Calculated properties

We ran r²SCAN on rhombohedral potassium bismuth vanadium oxide (KBi2VO6) [No. 146] and found that its volume per atom is 15.3 Å³/atom. When tetragonal Zr2SiSb3 [No. 115] is calculated with r2SCAN+rVV10, the volume per atom is 22.0 Å³/atom.